Computed values

compound & space group & case & functional & remark & result \\
\hline
hexagonal CoPt₅ & P6̄2m & - & r²SCAN & doubtful: the run may have ended in a false, metastable or unconverged electronic or spin state & DOS near EF (about ±0.2 eV) 1.055 states/eV per atom; near-EF spin polarization -53.89 % \\
Au3Ag2Sn & R32 & on the lattice of Au3In2Sn & HSE & - & DOS near EF (about ±0.2 eV) 0.322 states/eV per atom \\
tetragonal CoNiAl₂ & P4/mmm & - & r²SCAN & - & DOS near EF (about ±0.2 eV) 0.526 states/eV per atom; average vF 3.780 10⁵ m/s \\
cubic Sc₆TaNbO₂ & Fm3̄m & - & WC & - & DOS near EF (about ±0.2 eV) 1.258 states/eV per atom \\